Calculated properties

Task: estimate the r²SCAN+rVV10 result for KBaGaTe5 [I4/mcm].
Answer: magnetization M 0.0 Bohr magnetons per atom

Task: estimate the r²SCAN+U result for Cr₅F₁₂ [C222].
Answer: magnetization M 0.1 Bohr magnetons per atom

Task: estimate the r²SCAN0 result for AlKO₈Si₃ [Pna2₁].
Answer: magnetization M 0.0 Bohr magnetons per atom

Task: estimate the r2SCAN meta-GGA result for Hf₂Pd₃ [P4/mmm].
Answer: magnetization M 0.0 Bohr magnetons per atom

Task: estimate the r2SCAN meta-GGA result for Al₄Cu₄Mn₄Y [I4/mmm].
Answer: magnetization M 0.0 Bohr magnetons per atom

Task: estimate the DFT (PBE) result for CaGeScSi [Pmmn].
Answer: magnetization M 0.0 Bohr magnetons per atom

Task: estimate the HSE06 hybrid DFT result for AcCsMo₂O₈ [P3̄m1].
Answer: magnetization M 0.0 Bohr magnetons per atom

Task: estimate the HSEsol result for LiGaSe2 [I-42d].
Answer: magnetization M 0.0 Bohr magnetons per atom

Task: estimate the r²SCAN+D4 result for Bi₂Hg₆Te₉ [Cm].
Answer: magnetization M 0.0 Bohr magnetons per atom

Task: estimate the r2SCAN meta-GGA result for PaTc₂Tm [Fm3̄m] (remark: 4f moments left out).
Answer: magnetization M 0.0 Bohr magnetons per atom

Q: What does r²SCAN+rVV10 give for Cs₃F₉Sb₂ [P3̄m1]?
A: The magnetization M is 0.0 Bohr magnetons per atom.

Q: What does r²SCAN+rVV10 give for Hg₄MnSe₅ [R3m]?
A: The magnetization M is 0.0 Bohr magnetons per atom.

Q: What does r²SCAN+rVV10 give for Br₆In₂Sn [R3]?
A: The magnetization M is 0.0 Bohr magnetons per atom.

Q: What does r2SCAN meta-GGA give for BCo₂Mn [I4̄]?
A: The magnetization M is 1.5 Bohr magnetons per atom.

Task: estimate the r2SCAN meta-GGA result for FeSe₄V₂ [Cm].
Answer: magnetization M 0.0 Bohr magnetons per atom

Q: What does r2SCAN meta-GGA give for BaPbSr [Pnma]?
A: The magnetization M is 0.0 Bohr magnetons per atom.

Q: What does DFT (PBEsol) give for CaCu₂O₄ [I4₁/a]?
A: The magnetization M is 0.0 Bohr magnetons per atom.

Q: What does r²SCAN+rVV10 give for Ge₅O₁₂Pb₂ [R3̄]?
A: The magnetization M is 0.0 Bohr magnetons per atom.

Q: What does r2SCAN meta-GGA give for Ba3SrNb2O9 [P321]?
A: The magnetization M is 0.0 Bohr magnetons per atom.

Q: What does r²SCAN+U give for sodium trivanadate [P2₁/m]?
A: The magnetization M is 0.0 Bohr magnetons per atom.

Task: estimate the DFT (PBE) result for BaBiNa [P6₃mc].
Answer: magnetization M 0.0 Bohr magnetons per atom

Q: What does DFT (PBE) give for F₅MnRb₂ [P4/mmm]?
A: The magnetization M is 0.0 Bohr magnetons per atom.

Task: estimate the r2SCAN meta-GGA result for CoKO₃ [Pm3̄m].
Answer: magnetization M 0.8 Bohr magnetons per atom

Task: estimate the r²SCANh result for ordered NaZnAs₀.₅P₀.₅ [P4mm].
Answer: magnetization M 0.0 Bohr magnetons per atom